1. ZrSn₂O₆ (010) in Cmmm: DFT-r2SCAN E_vac − E_VBM 7.57 eV
2. 3R-silver cobalt oxide (01-12), nonmagnetic calculation: r2SCAN+U E_vac − E_VBM 5.17 eV
3. TiSnO₃ (0001) in P-31c: DFT-r2SCAN E_vac − E_VBM 5.10 eV
4. CoFe2Te3 in Pmmn, (001) surface: DFT-r2SCAN E_vac − E_VBM 4.84 eV
5. Al₄SbAs₃ (010) in Pmn2₁: r2SCAN+rVV10 E_vac − E_VBM 5.32 eV
6. Cu₃Mg₂SbO₆ (11-20) in R-3c: DFT-r2SCAN E_vac − E_VBM 4.97 eV
7. K3LiCuSiAs3 in P21/m, (001) surface: r2SCAN+rVV10 E_vac − E_VBM 3.32 eV
8. monoclinic tungsten trioxide (001) in P2₁/c: DFT-r2SCAN E_vac − E_VBM 8.13 eV